DFT results

EAM (force field) predicts that Ni2AgCu5 (C2/m) (+2% biaxial strain in the (010) plane) has an energy relative to the unstrained cell of 5.018 meV/atom and a mean in-plane stress, positive in tension of 3.231 GPa.
MACE-MPA-0 (machine-learned potential) gives ScHfCoNi (F-43m) (shear strain of +1.12% between the [001] and [110] directions) an energy relative to the unstrained cell of 0.304 meV/atom and a shear stress of 0.553 GPa.
MACE-MPA-0+D3(BJ) (machine-learned potential) gives IrIn6O12 (R-3) (+1% axial strain in the [0001] direction) an energy relative to the unstrained cell of 0.574 meV/atom and a uniaxial stress, positive in tension of 1.465 GPa.
DFT (PBEsol) predicts that InMn2Rh3 (P4/mmm) (+1.6% uniaxial strain along [001], other dimensions held) has an energy relative to the unstrained cell of 2.994 meV/atom and a uniaxial stress, positive in tension of 4.113 GPa.
MS0 predicts that MgHg3Se3Te (P3m1) ((11-20) plane strained biaxially by -1.5%) has an energy relative to the unstrained cell of 2.840 meV/atom and a mean in-plane stress, positive in tension of -0.996 GPa.
TM gives Pt (R-3m) (+2% biaxial strain in the (0001) plane) (remark: doubtful) an energy relative to the unstrained cell of 13.57 meV/atom.
SevenNet-l3i5 (machine-learned potential) gives Gd2CN2O2 (P-3m1) ((0001) plane strained biaxially by -0.8%) an energy relative to the unstrained cell of 1.091 meV/atom and a mean in-plane stress, positive in tension of -1.494 GPa.
DFT-LDA predicts that cubic KNbO3 (-1% axial strain in the [001] direction) has an energy relative to the unstrained cell of 1.711 meV/atom and a uniaxial stress, positive in tension of -4.505 GPa.